AlGaN2 [#31]
functional: GW (G0W0@PBE)
calculated electronic band gap: 4.10 eV